Computed values

FeCoSn$_{4}$ intermetallic (I422, No. 97), (100) facet, thickness t = 12.6 Å by PET-OMat-S (machine-learned potential) => surface energy γ 0.7 J/m2
Hf2Se3 (P21/m) by r2SCAN meta-GGA => enthalpy of formation -1.4 eV/atom